Calculated properties

Formula  Symmetry  System  Theory  Remark  Result
tetragonal Hf3GeO8  I-42m  Li at an interstitial site  r²SCAN, against HSE06's band edges  -  defect's donor level, below the conduction-band bottom 1.35 eV; defect's deepest level, from the nearer band edge 1.35 eV; defect's acceptor level, above the valence-band top 5.03 eV
tetragonal PbSn3  P-4m2  -  r²SCAN+rVV10  -  shear modulus 20 GPa; Young's modulus 52 GPa
tetragonal LiMg24Ni7O32  P4/mmm  -  r²SCAN+U  -  volume 9.2 Å³ per atom
Al8As7N  C2  no spin  r²SCAN+rVV10  -  volume 20.6 Å³ per atom
hexagonal Hf2GeN  P63/mmc  -  r2SCAN  -  volume 15.2 Å³ per atom
orthorhombic SrIrIn2  Cmcm  -  PBEsol  -  volume 23.5 Å³ per atom
tetragonal BeZnGe2As4  I-4  -  r2SCAN  -  mean surface energy of the equilibrium shape 0.84 J/m²; share of the equilibrium shape on its main form of face 33 %; flatness of the equilibrium shape 1; elongation of the equilibrium shape 1.02; sphericity of the equilibrium shape 0.95; formation energy of a 5 nm particle -0.088 eV per atom
Hg11Cd12CrO24  Cm  -  r2SCAN  -  energy of formation -0.87 eV per atom
tetragonal KIn2Bi3  P-421m  (101) face  r2SCAN  -  adsorption energy of whole H2O in r2SCAN -0.56 eV
monoclinic Sc6Zr2N  C2/c  -  r2SCAN  -  volume 21.7 Å³ per atom
tetragonal LiEr3Ir2  P4/mmm  -  PBEsol  4f levels left out  calculated band gap 0.00 eV
thortveitite-type scandium pyrogermanate  -  B at an interstitial site  r2SCAN  -  volume that one added B atom takes up 1.0 Å³; change of the cell's net moment with one B atom added 1 μB